{"formula": "N substituting for one Ni atom at a depth of 0.7 Å in Si-terminated NiSi2(111)", "case": "N moves off-site on relaxation", "xc": "rev-vdW-DF2", "remark": "this method missed its lab check on pure metals; reference state: a whole plane shifted sideways, so it may depend on the slab's size", "segregation energy (from the like site 3.8 Å deep, negative if this site is favored) [eV]": -0.37}